Simulation summary

With hybrid DFT (HSE06), we obtain for PNO [I212121] (-2% biaxial strain in the (010) plane) a calculated minimum direct band gap of 7.213 eV.

With hybrid DFT (HSE06), we obtain for AlIn4P3Sb2 [Imm2, no. 44] (8 GPa) a calculated minimum direct band gap of 1.088 eV.

With optB88-vdW, we obtain for AsISrZn [R-3m, no. 166] a calculated minimum direct band gap of 0.261 eV.

Calculations on MgSSeZn [R3m, no. 160] (+3% equibiaxial strain in (10-10)) with HSEsol yield a calculated minimum direct band gap of 2.280 eV.

With DFT (PBEsol), we obtain for C3Ge2Si [P3m1, no. 156] a calculated minimum direct band gap of 3.168 eV.

Calculations on silver gallium ditelluride [I-42d, no. 122] with mBJ yield a calculated minimum direct band gap of 1.169 eV. In experiments on it, the band gap is 1.32 eV (chalcopyrite, 300 K).

With hybrid DFT (HSE06), we obtain for Ba2STe [R3m] a calculated minimum direct band gap of 2.761 eV.

Calculations on AlIrMgTi [F-43m, no. 216] (+2.4% equibiaxial strain in (001)) with hybrid DFT (HSE06) yield a calculated minimum direct band gap of 1.786 eV.